Calculated properties

We ran DFT-r2SCAN on an orthorhombic lanthanum dititanate(010) slab in Cmc2_1 (O termination above LaO) and found that its half the trace of the surface stress tensor (tensile positive) is 1.2 N/m.

We ran DFT-r2SCAN on a GaPd5P(100) slab in P4/mmm (a half-occupied layer of Pd2Ga termination above Pd3P) and found that its half the trace of the surface stress tensor (tensile positive) is 1.2 N/m.

We ran DFT-r2SCAN on a Co2Tb2I(0001) slab in P6_3/mmc (a half-occupied layer of I termination above Tb) and found that its half the trace of the surface stress tensor (tensile positive) is 0.1 N/m.

We ran DFT-r2SCAN on a pyrite-type osmium disulfide(111) slab in Pa-3 (3 S termination above S) and found that its half the trace of the surface stress tensor (tensile positive) is 3.6 N/m.

When the (10-11) surface of Pr3TiSb5 in P63/mcm (ending in half a plane of TiSb2 over Pr) is calculated with r2SCAN+rVV10, the half the trace of the surface stress tensor (tensile positive) is 1.7 N/m.

When an AlScLa2S6(10-1) slab in P2_1/c (S termination above S and S) is calculated with DFT-r2SCAN, the half the trace of the surface stress tensor (tensile positive) is 0.9 N/m.

When the (111) surface of PbTe3 in P4/mmm (ending in half a plane of PbTe over 2 Te) is calculated with r2SCAN+rVV10, the half the trace of the surface stress tensor (tensile positive) is 0.0 N/m.

When the (111) surface of Eu2Rh5B4 in Fmmm (ending in half a plane of Rh over Eu) is calculated with DFT-r2SCAN, the half the trace of the surface stress tensor (tensile positive) is 1.6 N/m.

When an AgLaBaTe2S(130) slab in Cmcm (Ag termination above S) is calculated with r2SCAN+rVV10, the half the trace of the surface stress tensor (tensile positive) is 0.4 N/m.

We ran DFT-r2SCAN on the (103) surface of YbPd2Ge2 in I4/mmm (ending in Pd over Ge) and found that its half the trace of the surface stress tensor (tensile positive) is 1.2 N/m.

We ran DFT-r2SCAN on a Pt8Ni(301) slab in I4/mmm (Pt8Ni termination above Pt8Ni) and found that its half the trace of the surface stress tensor (tensile positive) is 4.8 N/m.

When the (116) surface of La2IrGa10 in I4/mmm (ending in Ga over 3 Ga) is calculated with DFT-r2SCAN, the half the trace of the surface stress tensor (tensile positive) is 2.3 N/m.

When the (111) surface of CsCl-type CoSi in Pm-3m (ending in half a plane of Co over Si) is calculated with DFT-r2SCAN, the half the trace of the surface stress tensor (tensile positive) is 4.2 N/m.

When the (010) surface of Mn2Al13 in P-1 (ending in Al over MnAl2) is calculated with DFT-r2SCAN, the half the trace of the surface stress tensor (tensile positive) is 1.0 N/m.

We ran r2SCAN+rVV10 on a (10-1)-oriented surface of scandium(III) telluride (Sc2Te3) in P2_1/m (Te termination above Te and Sc) and found that its half the trace of the surface stress tensor (tensile positive) is 0.4 N/m.

When a (101)-oriented surface of pentaniobium trisilicide (Nb5Si3) in I4/mcm (a half-occupied layer of Si termination above Nb) is calculated with DFT-r2SCAN, the half the trace of the surface stress tensor (tensile positive) is 2.2 N/m.